Computed values

With PBEsol+DMFT, we obtain for Cr4MoN3 (P63/mmc, #194) a largest long-lived d-shell local moment in the paramagnetic state of 2.546 Bohr magnetons and a largest equal-time local magnetic moment of any d shell of 2.876 Bohr magnetons.
With PBEsol+DMFT, we obtain for Sc4Co2Sn5 (C2/m, #12) (lattice parameters set to Y4Co2Sn5 values) a largest long-lived d-shell local moment in the paramagnetic state of 0.311 Bohr magnetons, a largest equal-time local magnetic moment of any d shell of 1.423 Bohr magnetons and a ratio of the quasiparticle effective mass to the band mass of 1.268.
Calculations on NiZrO3 (R-3, #148) with PBEsol+DMFT yield a largest long-lived d-shell local moment in the paramagnetic state of 1.883 Bohr magnetons and a largest equal-time local magnetic moment of any d shell of 1.917 Bohr magnetons.
Calculations on Co4AsP3S4 (Cm) with PBEsol+DMFT yield a largest long-lived d-shell local moment in the paramagnetic state of 0.074 Bohr magnetons and a largest equal-time local magnetic moment of any d shell of 1.312 Bohr magnetons.
With PBEsol+DMFT, we obtain for CoNi5 (P2/m) (+1.5% biaxial strain in the (100) plane) a largest long-lived d-shell local moment in the paramagnetic state of 1.244 Bohr magnetons, a largest equal-time local magnetic moment of any d shell of 1.746 Bohr magnetons and a ratio of the quasiparticle effective mass to the band mass of 2.525.
With PBEsol+DMFT, we obtain for MoNi3Ag4 (R3m) a largest long-lived d-shell local moment in the paramagnetic state of 0.406 Bohr magnetons, a largest equal-time local magnetic moment of any d shell of 1.808 Bohr magnetons and a ratio of the quasiparticle effective mass to the band mass of 2.309.
With PBEsol+DMFT, we obtain for MgMoF6 (P-31c, #163) a largest long-lived d-shell local moment in the paramagnetic state of 1.869 Bohr magnetons and a largest equal-time local magnetic moment of any d shell of 2.089 Bohr magnetons.
Calculations on orthorhombic MnAl6 ([001] axis strained by -2.25%, remaining dimensions unchanged) with PBEsol+DMFT yield a largest long-lived d-shell local moment in the paramagnetic state of 0.256 Bohr magnetons, a largest equal-time local magnetic moment of any d shell of 1.871 Bohr magnetons and a ratio of the quasiparticle effective mass to the band mass of 1.194.
With PBEsol+DMFT, we obtain for Co2Ag3Al3 (P4/mmm, #123) (at a pressure of 2.5 GPa) a largest long-lived d-shell local moment in the paramagnetic state of 0.368 Bohr magnetons, a largest equal-time local magnetic moment of any d shell of 1.372 Bohr magnetons and a ratio of the quasiparticle effective mass to the band mass of 1.651.
Calculations on LaCo2Zn2 (I4/mmm) (on the lattice of LaPt2Zn2) with PBEsol+DMFT yield a largest long-lived d-shell local moment in the paramagnetic state of 0.805 Bohr magnetons, a largest equal-time local magnetic moment of any d shell of 1.559 Bohr magnetons and a ratio of the quasiparticle effective mass to the band mass of 2.558.
With PBEsol+DMFT, we obtain for CuIrBr6 (C2/m, #12) a largest long-lived d-shell local moment in the paramagnetic state of 0.003 Bohr magnetons, a largest equal-time local magnetic moment of any d shell of 0.136 Bohr magnetons and a ratio of the quasiparticle effective mass to the band mass of 1.000.
With PBEsol+DMFT, we obtain for FeInF6 (R-3m) (remark: not the ground state) a largest long-lived d-shell local moment in the paramagnetic state of 4.777 Bohr magnetons and a largest equal-time local magnetic moment of any d shell of 4.798 Bohr magnetons.
With PBEsol+DMFT, we obtain for Mn3PtPdNi7 (Pmmm, #47) a largest long-lived d-shell local moment in the paramagnetic state of 3.581 Bohr magnetons and a largest equal-time local magnetic moment of any d shell of 3.737 Bohr magnetons.
With PBEsol+DMFT, we obtain for Co2CuIn2 (I4/mmm, #139) a largest long-lived d-shell local moment in the paramagnetic state of 0.988 Bohr magnetons, a largest equal-time local magnetic moment of any d shell of 1.612 Bohr magnetons and a ratio of the quasiparticle effective mass to the band mass of 3.073.
With PBEsol+DMFT, we obtain for MgCo2BiO6 (R3, #146) (at a pressure of 8 GPa) a largest long-lived d-shell local moment in the paramagnetic state of 0.208 Bohr magnetons, a largest equal-time local magnetic moment of any d shell of 1.262 Bohr magnetons and a ratio of the quasiparticle effective mass to the band mass of 1.270.
Calculations on DyTi2InGa3 (Fmm2, #42) with PBEsol+DMFT yield a largest long-lived d-shell local moment in the paramagnetic state of 0.315 Bohr magnetons, a largest equal-time local magnetic moment of any d shell of 1.670 Bohr magnetons and a ratio of the quasiparticle effective mass to the band mass of 1.216.
Calculations on TiSCl (C2/m, #12) with PBEsol+DMFT yield a largest long-lived d-shell local moment in the paramagnetic state of 0.370 Bohr magnetons, a largest equal-time local magnetic moment of any d shell of 1.518 Bohr magnetons and a ratio of the quasiparticle effective mass to the band mass of 1.475.
Calculations on CrGeF4 (C2/c, #15) (at a pressure of 3 GPa) with PBEsol+DMFT yield a largest long-lived d-shell local moment in the paramagnetic state of 3.935 Bohr magnetons and a largest equal-time local magnetic moment of any d shell of 3.960 Bohr magnetons.
Calculations on MnCo2PtNi4 (P4/mmm, #123) with PBEsol+DMFT yield a largest long-lived d-shell local moment in the paramagnetic state of 3.193 Bohr magnetons and a largest equal-time local magnetic moment of any d shell of 3.447 Bohr magnetons.
Calculations on CsFe2As2 (I4/mmm, #139) with PBEsol+DMFT yield a largest long-lived d-shell local moment in the paramagnetic state of 0.859 Bohr magnetons, a largest equal-time local magnetic moment of any d shell of 1.932 Bohr magnetons and a ratio of the quasiparticle effective mass to the band mass of 2.088.
With PBEsol+DMFT, we obtain for Co2O (Pnnm, #58) a largest long-lived d-shell local moment in the paramagnetic state of 1.650 Bohr magnetons, a largest equal-time local magnetic moment of any d shell of 1.989 Bohr magnetons and a ratio of the quasiparticle effective mass to the band mass of 5.440.
Calculations on TiP4 (Cmmm, #65) with PBEsol+DMFT yield a largest long-lived d-shell local moment in the paramagnetic state of 0.212 Bohr magnetons, a largest equal-time local magnetic moment of any d shell of 1.621 Bohr magnetons and a ratio of the quasiparticle effective mass to the band mass of 1.158.
Calculations on WIrNi4 (F-43m) with PBEsol+DMFT yield a largest long-lived d-shell local moment in the paramagnetic state of 0.142 Bohr magnetons, a largest equal-time local magnetic moment of any d shell of 1.040 Bohr magnetons and a ratio of the quasiparticle effective mass to the band mass of 1.525.
With PBEsol+DMFT, we obtain for Cu8Co (I4/mmm, #139) a largest long-lived d-shell local moment in the paramagnetic state of 1.262 Bohr magnetons, a largest equal-time local magnetic moment of any d shell of 1.685 Bohr magnetons and a ratio of the quasiparticle effective mass to the band mass of 3.501.